Calculated properties

According to rev-vdW-DF2, an adsorbed Al2 cluster on an α-cristobalite SiO₂(101) slab with areal densities of 2.4 nm⁻² for OSi(CH3)3 and 2.4 nm⁻² for OH (most stable configuration found, no reaction with the surface) (remark: the same calculation in r2SCAN+rVV10 missed its lab check; may include a change of the surface itself; an atom lies within the surface) has a per-atom energy with the bulk metal as zero of 2.28 eV and an Eb = (E_slab + n E_atom − E_cluster/slab)/n of 1.07 eV.
At the PBEsol level, Ru_3 on Cl-terminated Si(100)-(2×1), one Cl per dimer atom (minimum-energy geometry found, adsorbate–surface reaction allowed) (remark: the same calculation in r2SCAN+rVV10 missed its lab check; may include a change of the surface itself; an atom lies within the surface; it reacts with the surface, and a lower structure may well be missing) shows a per-atom energy with the bulk metal as zero of 0.79 eV.
According to rev-vdW-DF2, a 6-atom Ni cluster on β-Si3N4(10-10) with 4.5 NH2 and 4.5 NH per nm² (lowest form found, unreacted with the surface) (remark: the same calculation in r2SCAN+rVV10 missed its lab check; an atom lies within the surface) has a per-atom energy with the bulk metal as zero of 1.74 eV and a dissociation energy into adsorbed 3-atom and 3-atom clusters of 1.88 eV.